Calculated properties

HfSiO4 (I41/amd), F on O's site next to P on Si's site, charge -1, spin 1/2, about C1 symmetry, nucleus: Hf with 8 O at 2.04 to 2.29 Å, 3.46 Å from the atom with the most spin by hybrid DFT (HSE06) (remark: this charge is never the stable one; the isotropic part lacks core polarization) -> ¹⁷⁷Hf isotropic hyperfine parameter a_iso -4.71 MHz, ¹⁷⁷Hf dipolar HFC A_dip (A∥ = A_iso + 2A_dip) -0.19 MHz
Cl-modified Cu(100) (3.9 Cl nm⁻² added to the bare surface), recoil ejection of Cu from the surface, kick along the outward normal to the Cu atom, which has 8 Cu-Cu and 1 Cu-Cl bonds to the surface and lies 1.69 Å below the highest atom, 1.01 nm² cell at 0 K, one trajectory after a recoil of 5.417 eV by r2SCAN molecular dynamics -> local moment μ_Cu (within atomic spheres, t = 14.24 fs) 0.00 μB, local moment μ_Cu (within atomic spheres, t = 26.28 fs) 0.00 μB, local moment μ_Cu (within atomic spheres, t = 42.24 fs) 0.00 μB, local moment μ_Cu (within atomic spheres, t = 60.02 fs) 0.00 μB, local moment μ_Cu (within atomic spheres, t = 80.7 fs) 0.00 μB, local moment μ_Cu (within atomic spheres, t = 105.93 fs) 0.00 μB